formula & symmetry & case & functional & remark & result \\
\hline
CdS & F-43m & in tension along [111], other stresses relaxed & DFT-r2SCAN & - & transverse strain (perpendicular to the load and to [1-10], at 1% tensile strain) -0.3 %; transverse strain (perpendicular to the load and to [1-10], at 2.5% tensile strain) -0.8 %; transverse strain (perpendicular to the load and to [1-10], at 5% tensile strain) -1.5 %; transverse strain (perpendicular to the load and to [1-10], at 7.5% tensile strain) -2.2 %; transverse strain (perpendicular to the load and to [1-10], at 10% tensile strain) -2.8 %; transverse strain (perpendicular to the load and to [1-10], at 12.5% tensile strain) -3.3 % \\
cubic SiC & F$\bar{4}$3m & [211] tensile deformation with full transverse and shear relaxation & DFT-r2SCAN & - & transverse strain (along [01-1], at 15% tensile strain) -1.4 %; transverse strain (along [01-1], at 17.5% tensile strain) -1.4 %; transverse strain (along [01-1], at 18.8% tensile strain) -1.3 %; transverse strain (along [01-1], at 20% tensile strain) -1.3 % \\
Mo & Im-3m & ordered alloy with Mg on 1 of 16 Mo sites, neutral Mo15Mg cell of symmetry Pm-3m, in tension along [100], other stresses relaxed & DFT-r2SCAN & - & transverse strain (along [010], at 1% tensile strain) -0.3 %; transverse strain (along [010], at 2.5% tensile strain) -0.7 %; transverse strain (along [010], at 5% tensile strain) -1.3 %; transverse strain (along [010], at 7.5% tensile strain) -1.9 %; transverse strain (along [010], at 10% tensile strain) -2.6 %; transverse strain (along [010], at 12.5% tensile strain) -3.4 % \\
cubic ZrN & Fm$\bar{3}$m & [111] tensile deformation with full transverse and shear relaxation & DFT-r2SCAN & - & transverse strain (along [1-10], at 1% tensile strain) -0.3 %; transverse strain (along [1-10], at 2.5% tensile strain) -0.7 %; transverse strain (along [1-10], at 5% tensile strain) -1.3 %; transverse strain (along [1-10], at 7.5% tensile strain) -1.9 %; transverse strain (along [1-10], at 10% tensile strain) -2.4 %; transverse strain (along [1-10], at 12.5% tensile strain) -2.8 % \\
AlN & P6$_{3}$mc & ordered alloy with Y substituting for 1 of 4 Al atoms, wurtzite-type, uncharged Al$_{3}$YN$_{4}$ cell in space group P3m1 with full (0001) monolayers of Y, [0001] tensile loading with all other stresses relaxed to zero & DFT-r2SCAN & the cell distorts with no load, and only one orientation of that was followed; a plane has slipped, so the cell is no longer wurtzite & transverse strain (perpendicular to the load and to [2-1-10], at 13.8% tensile strain) -1.2 %; transverse strain (perpendicular to the load and to [2-1-10], at 15% tensile strain) -1.2 %; transverse strain (perpendicular to the load and to [2-1-10], at 16.2% tensile strain) -1.0 %; transverse strain (perpendicular to the load and to [2-1-10], at 17.5% tensile strain) -0.9 % \\